First-principles data

| Formula | Space group | Case | Theory | Sn isomer shift δ (vs. CaSnO3 or SnO2) [mm/s] | tin quadrupole splitting Δ [mm/s] | Sn-site Vzz [×10²¹ V/m²] | Asymmetry parameter of the electric field gradient at Sn |
|---|---|---|---|---|---|---|---|
| BaCaSnCl6 | #163 | 119Sn Mössbauer spectrum | r2SCAN+rVV10 | 4.40 | -0.13 | 1.52 | 0.00 |
| Ni6SnSe2 | #107 | 119Sn Mössbauer spectrum | r2SCAN | 1.29 | 0.14 | -1.71 | 0.03 |
| Pd8SnSi2 | #12 | 119Sn Mössbauer spectrum | r2SCAN | 1.67 | 1.04 | -12.0 | 0.56 |
| Mg3Pt2Sn | #26 | 119Sn Mössbauer spectrum | r2SCAN | 1.89 | -0.61 | 7.28 | 0.17 |
| Pd5Cu2Sn | #139 | 119Sn Mössbauer spectrum | r2SCAN | 1.56 | 0.10 | -1.16 | 0.00 |
| Hf5Sn3 | #193 | 119Sn Mössbauer spectrum | r2SCAN | 1.58 | -0.97 | 10.4 | 0.92 |
| Ag4AuSn | #38 | 119Sn Mössbauer spectrum | r2SCAN | 2.24 | -0.44 | 5.21 | 0.40 |
| Sr2Ni4SnGe3 | P-4m2 | 119Sn Mössbauer spectrum | r2SCAN | 1.79 | 1.47 | -17.8 | 0.00 |